| Formula | Space group | Case | Theory | Remark | Result |
|---|---|---|---|---|---|
| monoclinic ZrO2 | P21/c | Pd substitutional on Zr, minimum-energy configuration at every charge state | HSE06 hybrid DFT | the supercell may bias an open shell's anisotropy; not checked against measurements | (0/-1) charge transition level above the VBM at -1.5% hydrostatic volume change 2.395 eV; (0/-1) charge transition level above the VBM at +1.5% hydrostatic volume change 2.228 eV; ε(0/-1) − E_VBM at -2% biaxial (001) strain 2.637 eV; ε(0/-1) − E_VBM at +2% biaxial (001) strain 2.025 eV; thermodynamic transition level ε(0/-1) relative to the valence band maximum, uniaxial stress along [100] giving -1% strain 2.367 eV; thermodynamic transition level ε(0/-1) relative to the valence band maximum, uniaxial stress along [100] giving +1% strain 2.242 eV |
| freestanding (010)-oriented monoclinic HfO2 (P21/c) thin film with a thickness of 6 cation layers | - | clean slab with optimized in-plane lattice vectors, areas as cleaved | r2SCAN+rVV10 | not checked against measurements | in-plane cation–anion polar displacement magnitude δ∥ at the film center 0.050 Å; abs. OOP polar displacement, cations vs. anions, film center 0.000 Å |
| amorphous ternary oxide containing indium and zinc in a mole ratio of 1 to 3 | - | Zn atom (bonded to 5 O at 1.97 to 2.17 Å), pristine structure from quench run 1 | LAK on r2SCAN geometries | such values missed their lab check; a learned potential made the glass | C_Q (e²qQ/h) of ⁶⁷Zn 14.2 MHz |
| dipolar dissociation (DD) channel e⁻ + Si(NCO)4 → [NCO]⁻ + [Si(NCO)3]⁺ + e⁻ (gas phase) | - | - | ωB97M-V//ωB97X-D3(BJ) | not checked against measurements | thermodynamic energy threshold E_thr at 0 K 8.98 eV |
| an O vacancy near the interface of amorphous HfO2 on amorphous Al2O3 | - | 5.0 Å into the amorphous Al2O3 from interface 1, total charge +2, reaction: H in the O vacancy + H on a nearby anion → the vacancy + H2 | r2SCAN meta-GGA | one path at one site in one model; only H's modes are counted, with one too many at the saddle; not checked against measurements | ZPE(TS) − ZPE(initial state), H isotope -0.056 eV; ZPE correction to the forward barrier (D) -0.039 eV; zero-point vibrational energy correction to the reverse activation barrier, ordinary hydrogen (¹H) -0.073 eV; zero-point vibrational energy correction to the reverse activation barrier, deuterium isotope -0.052 eV; ZPE correction to the reaction energy (H) 0.017 eV; reaction ZPE change, products minus reactants, with D 0.012 eV |
| gas-phase protolysis Ru(EtCp)(dmpd) + HCl → Ru(dmpd)Cl + EtCpH | - | EtCpH: 1-ethylcyclopentadiene, dmpd: 2,4-dimethylpentadienyl | PBE0-D3(BJ)//ωB97X-D3(BJ) | the same calculation in ωB97M-V missed its lab check on activation energies; the saddle lies below the separated products | enthalpy of activation at 298 K (singlet pathway, from separated reactants) 100.2 kJ/mol |
| bare (110) face of tungsten | - | reaction MoO2Cl2 → MoOCl2* + O* at a full inhibitor layer of pyridine (bound by pyridine → C5H4N* + ½ H2; 4.7 per nm²), 1.48 nm² periodic slab, gas held at 10 Pa | transition-state theory on rev-vdW-DF2//r2SCAN+rVV10 | not checked against measurements; from a constrained structure, not a true saddle; the inhibitors move aside, over an unknown barrier; the rate leaves out the wait in a deeper state, so may be far too fast; the top may be a constrained point on the way into the layer; with estimated vibrations | log kb (base 10, backward reaction, s⁻¹) at 400 °C 6.0 |
| CH3O adlayer on the Al/Co-terminated CoAl(110) surface | - | supercell area of 0.91 nm² | r2SCAN+rVV10//rev-vdW-DF2 | not checked against measurements; the slab's lower magnetic state isn't used | ΔEf per adsorbate at θ = 1.1 nm⁻² (ref. CH4(g), H2O(g), H2(g)) -0.07 eV; ΔEf per adsorbate at θ = 2.2 nm⁻² (ref. CH4(g), H2O(g), H2(g)) -0.10 eV; ΔEf per adsorbate at θ = 4.4 nm⁻² (ref. CH4(g), H2O(g), H2(g)) -0.08 eV; ΔEf per adsorbate at θ = 6.6 nm⁻² (ref. CH4(g), H2O(g), H2(g)) 0.12 eV; ΔEf per adsorbate at θ = 7.7 nm⁻² (ref. CH4(g), H2O(g), H2(g)) 0.15 eV; ΔEf per adsorbate at θ = 8.8 nm⁻² (ref. CH4(g), H2O(g), H2(g)) 0.21 eV |
| clean NiSi(010) (Pnma setting, b the shortest axis) | - | O atom (bonded to C, and to Si of the surface) of intact adsorbed acetic acid, 0.89 nm⁻² coverage | RPBE ΔSCF on r2SCAN+rVV10 geometries | not checked against measurements; the thin slab distorts; the surface is metastable, as it has a lower form; at best metastable, as a reacted form is lower | O 1s binding energy shift relative to O bonded to C in gas-phase AcOH (work function of the adsorbate-free surface added) -1.97 eV |
| Mo/N-terminated β-Mo2N(001) with an adsorbed layer of CH | - | supercell area of 1.08 nm² | RPBE//rev-vdW-DF2 | not checked against measurements; the surface itself rearranges; lies above a mixture of thinner and denser layers in rev-vdW-DF2 | E_f per adsorbate at 9.3 nm⁻² (average, referenced to CH4(g) and H2(g)) 1.82 eV |
| SiFI3/CoSi2(111) (Si-terminated) | - | - | r2SCAN+rVV10//rev-vdW-DF2 | the same calculation in rev-vdW-DF2 missed its lab check on binding energies | adsorption Gibbs free energy ΔG_ads(T, p) at T = 200 °C and p = 10 Pa, harmonic approximation 0.70 eV; adsorption Gibbs free energy ΔG_ads(T, p) at T = 300 °C and p = 10 Pa, harmonic approximation 0.97 eV; adsorption Gibbs free energy ΔG_ads(T, p) at T = 400 °C and p = 10 Pa, harmonic approximation 1.23 eV |
| the gas-phase protolysis Ir(EtCp)(cod) + CH3OH → Ir(CH3O)(cod) + EtCpH | - | EtCpH: 1-ethylcyclopentadiene, cod: 1,5-cyclooctadiene | transition-state theory with Eckart tunneling on r2SCAN-D4//ωB97X-D3(BJ) | the same calculation in ωB97M-V missed its lab check on rates; in ωB97M-V at 300 °C it's limited by the products' separation, so only an upper bound; part of the path wasn't followed, so the barrier may be higher | log10 of the high-pressure-limit rate constant (cm³ molecule⁻¹ s⁻¹) at 100 °C -31.3; log10 of the high-pressure-limit rate constant (cm³ molecule⁻¹ s⁻¹) at 200 °C -26.2; log10 of the high-pressure-limit rate constant (cm³ molecule⁻¹ s⁻¹) at 300 °C -22.9; log10 of the high-pressure-limit rate constant (cm³ molecule⁻¹ s⁻¹) at 400 °C -21.0 |
| Lu/Ta co-substituted anatase TiO2 with 1 Lu and 1 Ta on the Ti sublattice per 8 f.u. | - | lowest-energy config. found, stress σ = 0, s.g. P2 | r2SCAN+rVV10 | not checked against measurements | mean Ti–X distance (X = bonded atom) 1.955 Å; effective coordination number (ECoN) of Ti 5.9; mean Lu–X distance (X = bonded atom) 2.119 Å; effective coordination number (ECoN) of Lu 5.8; mean Ta–X distance (X = bonded atom) 1.956 Å; effective coordination number (ECoN) of Ta 5.6 |
| amorphous Si3N4 with 4.3 NH2 and 4.3 NH per nm² | - | reaction [C5H8O2]H* + RuO4 → [C5H8O2]ORuO2(OH)* at a full inhibitor layer of pivalic acid (bound by tBuCOOH + NH2* → C5H9O2* + NH3; 3.4 per nm²), 1.16 nm² cell, gas at 10 Pa | transition-state theory on rev-vdW-DF2//r2SCAN+rVV10 | not checked against measurements; an unconfirmed saddle; its edge-sharing tetrahedra may be unusually reactive; its electronic state is in doubt; one patch of a glass that a learned potential made; the slab has a lower form; with estimated vibrations | log10 of the site-normalised net rate (s⁻¹) at 150 °C, parallel reactions not considered -10.4; log10 of the site-normalised net rate (s⁻¹) at 250 °C, parallel reactions not considered -8.2; log10 of the site-normalised net rate (s⁻¹) at 350 °C, parallel reactions not considered -7.0 |
| cubic Y2O3 | Ia-3 | As substitutional on O | r2SCAN with HSE06 band edges | this method missed its lab check on levels | zero-phonon line for hole capture in charge state -1 3.39 eV; reorganisation energy λ for hole capture by a centre of charge -1 0.98 eV; average phonon energy for hole capture in charge state -1 51 meV; Huang–Rhys factor (lower bound) for hole capture in the -1 charge state 19.2; classical energy barrier for hole capture by multiphonon emission at charge -1 1.48 eV; photoluminescence linewidth at 300 K for recombination of a valence-band hole with the defect in charge state -1 0.61 eV |
| Si27C18O45H54 supercell representing low-k OSG (SiCOH) with 2 terminal methyls per 3 Si | - | reaction Si-O + NH3 → Si-NH2 + H-O of one molecule with one Si-O bond, lowest of all such bonds tested | rev-vdW-DF2 on r2SCAN+rVV10 geometries | barely checked against measurements; the glass is a bond-switching model; probably about 0.2 eV too low, to judge by coupled cluster on molecules | TS energy (relative to the isolated molecule and bare glass) 0.90 eV |
| reaction CH2CH(CH2)O* + O* → CH2CH(CH)O* + OH* on the Mo(111) surface | - | - | harmonic transition-state theory on optB88-vdW//rev-vdW-DF2 | the same calculation in rev-vdW-DF2 missed its lab check on barriers | log₁₀(k1/s⁻¹), forward step, per site with θ = 1 for each adsorbed reactant, T = 200 °C 0.1; log₁₀(k1/s⁻¹), forward step, per site with θ = 1 for each adsorbed reactant, T = 300 °C 2.3; log₁₀(k1/s⁻¹), forward step, per site with θ = 1 for each adsorbed reactant, T = 400 °C 3.9; 300 °C reverse rate constant per site at unit coverages, log10(k/s⁻¹) 6.0 |
| amorphous Al2O3 with 7.2 OH per nm² | - | reaction O-H* + Hf(NMe2)4 → O-Hf(NMe2)3* + HNMe2 (Hf(NMe2)4 = tetrakis(dimethylamido)hafnium) at a full inhibitor layer of acetic acid (bound by AcOH + OH* → C2H3O2* + H2O; 5.4 per nm²), 1.11 nm² cell, gas at 10 Pa | transition-state theory on optB88-vdW//r2SCAN+rVV10 | not checked against measurements; a surface atom is drawn up, over an unknown barrier; one patch of a glass that a learned potential made; the reference layer relaxed to a lower form; the slab has a lower form; with estimated vibrations | log kb (base 10, backward reaction, s⁻¹) at 250 °C 7.6 |
| H-covered Si(001)-(2×1) with unrebonded SB step edges, apart from the reacting sites | - | reaction CH3* + H* → CH4(g) (recombinative desorption) at two neighbouring atoms of a step's edge (Ge-CH3 and Ge-H), 4.73 nm² supercell | RPBE//r2SCAN+rVV10 | r2SCAN+rVV10 missed its lab check on barriers; a spin crossing wasn't calculated; a state with two lone dangling bonds may have a lower, spin-polarized form | E_act 2.34 eV |
| an isolated pair of neutral Al and S atoms | - | lowest electronic state found, relative to the separate atoms | scalar-relativistic Hartree-Fock | not checked against measurements | E_int at R = 0.125 Å 10579.2 eV; E_int at R = 0.15 Å 7769.7 eV; E_int at R = 0.2 Å 4532.3 eV; E_int at R = 0.25 Å 2848.8 eV; E_int at R = 0.3 Å 1911.9 eV; E_int at R = 0.35 Å 1362.2 eV |
| interstitial-type O defect near the boundary of non-crystalline HfO2 on non-crystalline In3GaZn2O8 | - | 0.4 Å into the amorphous In3GaZn2O8 from interface 1, bonded to 1 Hf + 1 O + 2 Zn at charge 0, bonded to 2 In + 2 Zn at charge -2 | HSE06 hybrid DFT | one site in one model; a metastable level; not converged with the cell's size; this method missed its lab check | E(-1/-2) − EV, with EV of amorphous In3GaZn2O8 1.01 eV; energy from the -1/-2 transition level up to the amorphous In3GaZn2O8 CBM 1.26 eV; E(-1/-2) − EV, with EV of amorphous HfO2 1.41 eV; energy from the -1/-2 transition level up to the amorphous HfO2 CBM 4.15 eV |
| gaseous HfCp(NMe2) | - | name: (cyclopentadienyl)(dimethylamido)hafnium | binary-encounter-Bethe (BEB) theory on Hartree-Fock orbitals with an ωB97M-V threshold | not checked against measurements; Hartree-Fock's electronic state may differ from DFT's; spin-contaminated | total electron-impact ionization cross section at 8 eV 1.00 Å²; total electron-impact ionization cross section at 10 eV 2.38 Å²; total electron-impact ionization cross section at 12 eV 4.12 Å²; total electron-impact ionization cross section at 15 eV 6.61 Å²; total electron-impact ionization cross section at 20 eV 11.5 Å²; total electron-impact ionization cross section at 30 eV 18.4 Å² |
| initially bare Pt(111), after adsorbing 15.0 Cl per nm² | - | 0.80 nm² cell | r2SCAN+rVV10 | a rebuilt layer, which a real surface needn't reach; r2SCAN+rVV10's magnetism here may be an artefact | ⟨q_Bader⟩ before modification, lifted surface Pt bonded to 4 added Cl -0.06 e; mean q_Bader(Pt) after modification, lifted surface Pt bonded to 4 added Cl atoms 0.70 e |
| O-site N dopant in amorphous InGaZnO (In/Ga/Zn = 1/1/2) | - | mean over 3 sites with 1 In + 1 Ga + 2 Zn around the replaced O | HSE06 hybrid DFT | a learned potential made the glass; not checked against measurements, and a related check on crystals missed; a single hole may be bound too weakly | donor ionization energy (+/0) 1.24 eV; (0/-) level's depth below the conduction band minimum 1.32 eV; (+/0) level relative to the valence band maximum 1.26 eV; acceptor ionization energy (0/-) 1.18 eV |
| acetic acid adsorbed on Si(111), with one H on each top Si atom | - | coverage 0.87 per nm², intact | r2SCAN+rVV10 | not checked against measurements; at best metastable, as a reacted form is lower in r2SCAN+rVV10 | ΔE_ads (negative means binding) -0.23 eV |
| the gas-phase dissociative ionization e⁻ + AlMe2(SH) → AlMe(SH) + CH3⁺ + 2 e⁻ | - | - | CCSD(T)//ωB97X-D3(BJ) | not checked against measurements | thermodynamic energy threshold E_thr at 0 K 13.33 eV |
| bare, unpassivated (100) TiN | - | O atom (in ClMoO2; bonded to Mo, and to Ti of the surface; one of 2 alike) of the adsorbed product of the step MoO2Cl2 → MoO2Cl* + Cl*, 0.86 nm⁻² coverage | PBEsol ΔSCF on r2SCAN+rVV10 geometries | its lab check passed, but had no case like this; the product may have lower forms | O 1s BE (vs. EF, one-point calibration to experiment) 530.20 eV |
| low-density amorphous InGaZnO4 (5.53 g/cm³) | - | O atom (neighbours Zn at 2.01 Å (which has 4 O), Zn at 2.10 Å (4 O), In at 2.13 Å (4 O), In at 2.28 Å (6 O); 2.85 Å from the defect) at an O vacancy (charge 0; the missing O was bonded to 1 In, 1 Ga and 2 Zn; nearest metals Ga at 1.6 Å, Zn at 1.8 Å, In at 2.2 Å, Zn at 2.6 Å and Ga at 3.5 Å) | r2SCAN meta-GGA | such values missed their lab check; a learned potential made the glass | ¹⁷O QCC (C_Q) 2.31 MHz; quadrupolar asymmetry 0.47 |
| CH3Cl_ads → CH3_ads + Cl_ads on silicon-terminated NiSi2(111) | - | - | rev-vdW-DF2 | not checked against measurements | ΔrE for separately adsorbed species -2.13 eV |
| aqueous cleavage of the Si-O bond of Si(OSi(OH)3)2F-OSi(OH)3 (a cluster model of SiO2) by HF | - | associative pathway, 3 additional explicit waters, etchant concentration 1 mol/L | ωB97M-V/C-PCM//B3LYP-D4 | this method missed its lab check; the change with temperature is unreliable | log10 of the reaction rate per bond in 1/s from the Eyring equation at 80 °C with 1 M etchant 1.8 |
| Ru(cyclo[CCHCHCHCH])Cp adsorbed on Ru(10-11) | - | - | rev-vdW-DF2 | this method missed its lab check | E_f [reference phases: Ru(s), CH4(g), H2(g)] 8.29 eV |
| SnF4 surface with (001) orientation | - | reaction Sn* + 4 F* + 3 CH3SH(g) → Sn vacancy + SnF(SCH3)3(g) + 3 HF(g) at a top Sn atom (originally bonded to 6 F), 1.65 nm² supercell | HSE06-D3(BJ)//r2SCAN+rVV10 | r2SCAN+rVV10 missed its lab check on which materials etch | net reaction energy per atom removed 3.12 eV |